orthorhombic In1 Mg1 N18 Si16 Ti36 [Amm2] by DFT (r2SCAN) → density 4.76 g/cm³, energy above competing phases 81 meV/atom, cohesive energy 5.92 eV/atom, states at Fermi level 0.34 per eV per atom
TaCu2Si2 [P-3m1] by DFT (r2SCAN) → bulk modulus 151 GPa
orthorhombic Ag3 P1 Te4 [Pmn2_1] by a search for surface states (r2SCAN+rVV10) (remark: a narrow gap among heavy atoms, without spin-orbit coupling) → calculated reach of empty surface states into the gap 0.00 eV, calculated reach of filled surface states into the gap 0.00 eV, calculated part of the gap that surface states fill 0.00 eV
monoclinic ordered Mg0.5Cd0.5As2(001) [P2_1/c] by DFT (r2SCAN) (remark: perhaps lowered by a distortion) → surface energy 0.5 J/m2